Within RPBE at r²SCAN's lattice, the complex formed by N in an interstitial position and Sb at a substitutional site in Si (elemental silicon) (charge 0, Cs symmetry, local vibrational mode: the highest of 3) is found to have a harmonic vibrational frequency (64-site supercell, single k-point) of 983 cm^-1.
Within PBEsol at r²SCAN's lattice, the complex formed by a native C interstitial and substitutional P on the Si site in 4H-carborundum (4H polytype, charge -1, C1 but nearly Cs symmetry, local vibrational mode: the 3rd highest of 3, in a phonon gap) (remark: its lab check passed, but had no case like this) is found to have a harmonic vibrational frequency of 648 cm^-1.